DFT results

baddeleyite (ZrO2), substitutional Y on the Zr site by r2SCAN meta-GGA → QTAIM charge of the Y atom with the defect in the -1 charge state 2.23 e
CaF2 (space group Fm-3m), Y on Ca's site by r2SCAN meta-GGA → QTAIM charge of the Y atom with the defect in the +1 charge state 2.42 e
monoclinic InAl7N8 (space group Cm, No. 8), substitutional Y on the Al site, alloy with ordered site occupancy, 2a crystallographic site with 4 adjacent nitrogen atoms, 1.91 Å away on average by r2SCAN meta-GGA → QTAIM charge of the Y atom with the defect in the 0 charge state 1.98 e
(010)-oriented YF3 surface, top Y atom (originally bonded to 8 F) carrying 2 NMe2 (the surface has 2 F fewer), 1.66 nm² surface cell by r2SCAN+rVV10 (remark: a state may be metastable) → Bader atomic charge of Y 2.32 e, Q_Bader(ligands, total) -1.31 e, outward atomic displacement of Y 0.09 angstrom, length of the shortest bond between Y and a surface atom 2.27 angstrom, number of remaining Y–surface bonds 6